Simulation summary

[rev-vdW-DF2] sublimation In2(dmae)2(Me)4(s) → In2(dmae)2(Me)4(g), molecular crystal, space group Pna21 (remark: this method missed its lab check on differences between like compounds): zero-point energy difference (gas − solid) = -3.9 kJ mol⁻¹
[PBEsol ΔSCF on r²SCAN+rVV10 geometries] clean silicon (111) surface with its 2×2 adatom–rest-atom reconstruction, S atom (bonded to H and C, and to Si of the surface) of intact adsorbed EtSH, coverage 0.65 per nm² (remark: its lab check passed, but had no case like this; the real surface's full reconstruction is left out; at best metastable, as a reacted form is lower; less sure, as electrons probably drifted into a level that the hole pulls down): S 2p3/2 core ionization energy (relative to the vacuum level of the surface with no adsorbate, calibrated using one experimental peak) = 169.36 eV
[r²SCAN+rVV10] free-standing fluorite (Fm-3m) CeO2(100) slab with 6 cation layers, with 1 × (O added as a peroxide) on each face per 29 Å² cell (remark: not checked against measurements): ⟨q_Bader⟩ of cations in cation layer 1 (surface layer = 1, average of both faces) = 2.34 e, ⟨q_Bader⟩ of cations in cation layer 2 (surface layer = 1, average of both faces) = 2.38 e, ⟨q_Bader⟩ of cations in cation layer 3 (surface layer = 1, average of both faces) = 2.38 e
[DFT-HSE06] rutile SnO2 in P42/mnm, Sb on Sn's site next to a vacancy of Sn, charge -2, spin 1/2, about C1 symmetry, nucleus: Sn with 6 O at 2.04 to 2.09 Å, 3.98 Å from the atom with the most spin (remark: not fully relaxed): atomic spin population (Voronoi partitioning) = 0.000 electrons, l = 1 component of the spin population in the atom's PAW sphere = -0.001 electrons